Computed values

We ran HSE06 hybrid DFT on cobalt at the silicon position in sinoite (disilicon dinitride oxide) (charge -2, spin 3/2, about C1 symmetry, nucleus: N with 2 Si at 1.64 to 1.65 Å and 1 Co at 1.95 Å, 1.95 Å from the atom with the most spin) and found that its ¹⁴N isotropic hyperfine coupling constant is 3.68 MHz, its ¹⁴N anisotropic hyperfine constant b (A∥ = a + 2b) is 0.81 MHz, its ¹⁴N quadrupole coupling constant e²qQ/h is 1.10 MHz, its EFG asymmetry parameter η is 0.86, its Voronoi spin population of the atom is 0.053 electrons and its atomic s spin population ρs (PAW sphere) is 0.004 electrons.

When C on N's site next to Y on Al's site in wurtzite AlN in P63mc (charge 0, spin 1/2, about C3v symmetry, nucleus: N with 4 Al at 1.88 to 1.90 Å, 2.88 Å from the atom with the most spin, mean of 3 alike) is calculated with r2SCAN on HSE06 geometries (remark: in a test radical the isotropic part was over 25% off the all-electron value), the ¹⁴N isotropic hyperfine coupling constant is 8.36 MHz and the ¹⁴N anisotropic hyperfine constant b (A∥ = a + 2b) is 2.71 MHz.